First-principles data

Formula & Symmetry & System & Method & Distance from aluminum to the furthest atom in its first coordination sphere [Å] & out-of-plane strain ε⊥ for the (001) orientation [%] \\
\hline
δ-HAlO2 & #31 & (001) in-plane biaxial strain of +3% & PBEsol & 2.016 & -1.181 \\